Calculated properties

According to DFT (PBEsol), scheelite-type NaO4I [I41/a, No. 88] (+1% biaxial strain in the (001) plane, other dimensions held) has a static dielectric constant κ of 9.4. As measured, unstrained NaO4I (scheelite structure, I41/a) has a static permittivity of 6.3 (polycrystal, 298 K).
According to DFT (PBEsol), Rb2Ag2HfSe4 [C222, No. 21] has a static dielectric constant κ of 9.4.